Crystal & Space group & System & Functional & Result & measured \\
\hline
InBN$_2$ & P$\bar{6}$m2, hexagonal & - & DFT-LDA & density of states within about 0.2 eV of the Fermi level 0.102 states/eV per atom & - \\
zinc-blende InAs & F$\bar{4}$3m, cubic & -4.5% (001) biaxial strain & HSE06 hybrid DFT & calculated smallest direct gap 0.455 eV & unstrained InAs (cubic, F-43m): band gap 0.36 eV (300 K) \\